1. CaAu₂Si₂ (#139): MS2 density of electronic states g(E) within roughly 0.2 eV on either side of the Fermi level 0.272 states/eV per atom
2. PdFe (#164): GGA-PBE density of electronic states g(E) within roughly 0.2 eV on either side of the Fermi level 0.975 states/eV per atom, average Fermi velocity 3.059 10⁵ m/s, spin polarisation near the Fermi level -67.47 %, maximum local spin moment 2.854 μB [measured: PdFe (P4/mmm): ordered moment = 2.9 μB (for Fe, neutron diffraction)]
3. BaFe₂P₂ (#139): GGA-PBEsol density of electronic states g(E) within roughly 0.2 eV on either side of the Fermi level 0.512 states/eV per atom
4. Ag₃Au₃Sn₂ (#160), fixed Ag₃Cu₃Sn₂ cell: GGA-PBE density of electronic states g(E) within roughly 0.2 eV on either side of the Fermi level 0.245 states/eV per atom
5. WC-type vanadium nitride: BLYP (remark: doubtful) density of electronic states g(E) within roughly 0.2 eV on either side of the Fermi level 0.169 states/eV per atom
6. MgY₄ScOs₂ (#166): optB88-vdW density of electronic states g(E) within roughly 0.2 eV on either side of the Fermi level 0.835 states/eV per atom
7. HfCrFe₂ (#123), -3.6% strain applied along the [001] axis: PW91 density of electronic states g(E) within roughly 0.2 eV on either side of the Fermi level 1.260 states/eV per atom, average Fermi velocity 1.866 10⁵ m/s, E(ε) − E(0) 11.93 meV per atom, uniaxial normal stress (compression negative) -7.370 GPa
8. Sc₂Al₂As₃N (#139): GGA-PBEsol density of electronic states g(E) within roughly 0.2 eV on either side of the Fermi level 0.169 states/eV per atom, modulus of rigidity (Hill average) 59.73 GPa, VRH Young's modulus 149.8 GPa, stiffness matrix element C11 214.8 GPa, stiffness matrix element C12 52.39 GPa, stiffness matrix element C13 42.95 GPa
9. RuCoNiSi₆ (#107): GGA-PBE density of electronic states g(E) within roughly 0.2 eV on either side of the Fermi level 0.374 states/eV per atom
10. Mn₂PCl (#156), ferromagnetic: DFT-LDA density of electronic states g(E) within roughly 0.2 eV on either side of the Fermi level 0.863 states/eV per atom, average Fermi velocity 1.196 10⁵ m/s, spin polarisation near the Fermi level -52.79 %, maximum local spin moment 3.453 μB
11. RbW₂O₆ (#225), ε_biax = -1.5% in the (001) plane: GGA-PBEsol density of electronic states g(E) within roughly 0.2 eV on either side of the Fermi level 0.141 states/eV per atom, E(ε) − E(0) 11.81 meV per atom, average of the two in-plane principal stresses (tension taken as positive) -9.777 GPa
12. Ti₂Hf₂VN₅ (#107): GGA-PBEsol density of electronic states g(E) within roughly 0.2 eV on either side of the Fermi level 0.496 states/eV per atom, spin polarisation near the Fermi level 5.64 %, maximum local spin moment 0.264 μB